DFT results

RhNi4Cu4 (space group I4/mmm), (001) surface, 3.5 Å film / PBEsol+DMFT / largest lasting moment of a d shell in the paramagnet 0.641 μB / largest instantaneous moment of a d shell 1.172 μB / mass enhancement of the quasiparticles 3.411
Ca2Pt3Sb (space group R-3m, #166) / DFT (r2SCAN) / lattice constant a 5.630 Å / lattice constant c 13.05 Å